1. PdCl2 homobilayer: r2SCAN+rVV10 ideal work of separation 0.260 J/m2, tangential interface stiffness (Kt) 24.4 GPa/nm, spacing between the closest atomic planes of the two layers 2.59 Å
2. F-43m GaN(110) on P212121 Rb2S5(001): r2SCAN+rVV10 work of separation W_sep 0.498 J/m2, closest atomic contact across the interface 2.49 Å, interface dipole 1.69 eV
3. film of Cs2O(10-14) (R-3m) on SiGe(110) (F-43m): r2SCAN+rVV10 work of separation W_sep 0.886 J/m2, closest atomic contact across the interface 1.60 Å, interface dipole -3.15 eV
4. P4/nmm ThOS(001) on P4mm BaTiO3(100), fit 2: r2SCAN+rVV10 work of separation W_sep 0.840 J/m2, closest atomic contact across the interface 2.05 Å, interface dipole 0.322 eV
5. film of TiC(100) (Fm-3m) on Ta2Se3(10-1) (P21/m): r2SCAN+rVV10 work of separation W_sep 0.537 J/m2, closest atomic contact across the interface 2.85 Å, V_CPD 0.0544 eV
6. film of Cs2TeCl6(100) (Fm-3m) on SnO2(110) (P42/mnm): r2SCAN+rVV10 work of separation W_sep 0.337 J/m2, closest atomic contact across the interface 2.43 Å, interface dipole -1.81 eV
7. film of K2Se3(110) (Cmc21) on CuAlO2(01-12) (R-3m): r2SCAN+rVV10 work of separation W_sep 0.437 J/m2, closest atomic contact across the interface 2.55 Å, interface dipole -0.845 eV
8. film of Mo2C(010) (Pbcn) on SrSi6N8(010) (Imm2): r2SCAN+rVV10 (remark: this method failed a lab check: work of separation) work of separation W_sep 2.86 J/m2